PtCl2(CO)2/PtSi(011) (b < a < c setting, Si-terminated) with 5.7 I/nm² preadsorbed, A = 1.58 nm² by rev-vdW-DF2 (remark: the surface itself rearranges; it may split as it lands) -> Pt-C bond length of the adsorbed species 1.89 Å, C-O bond length of the adsorbed species 1.14 Å, maximum Pt-Cl bond length within the adsorbate 2.31 Å